Simulation summary

[optPBE-vdW] tetragonal ordered PtIn0.75Al0.25 [I4/mmm, #139]: mean density of states in a window of roughly ±0.2 eV centred on E_F = 0.398 states/eV per atom
[r2SCAN meta-GGA] rhombohedral MgMoN2 [R-3m, #166], at the lattice parameters of MgTiN2: mean density of states in a window of roughly ±0.2 eV centred on E_F = 0.317 states/eV per atom, average band velocity magnitude at E_F = 4.024 10⁵ m/s, VRH shear modulus G = 159.3 GPa, Young's modulus E in the Hill approximation = 395.2 GPa, elastic stiffness coefficient c11 = 471.0 GPa, elastic stiffness coefficient c12 = 112.6 GPa
[DFT (PBEsol)] tetragonal Hg4Ag5 [I4/mmm, #139]: mean density of states in a window of roughly ±0.2 eV centred on E_F = 0.277 states/eV per atom
[vdW-DF-cx] tetragonal PdAlSn [P4mm, #99], P = 4 GPa: mean density of states in a window of roughly ±0.2 eV centred on E_F = 0.382 states/eV per atom